DFT results

crystal & symmetry & theory & remark & bulk modulus divided by modulus of rigidity & compressional wave velocity [km s⁻¹] & transverse sound velocity [km s⁻¹] & Debye-averaged speed of sound [km s⁻¹] & Debye characteristic temperature [K] & κ$_L$,min [W/m·K] \\
\hline
Ca3Mg2Sn4 & C2/m & r2SCAN meta-GGA & metallic, and in good metals electrons carry most of the heat & 1.60 & 4.26 & 2.49 & 2.76 & 270 & 0.55 \\
tetragonal ZrTi$_4$Cu & No. 123 & r2SCAN meta-GGA & metallic, and in good metals electrons carry most of the heat & 2.45 & 5.66 & 2.91 & 3.25 & 375 & 0.96 \\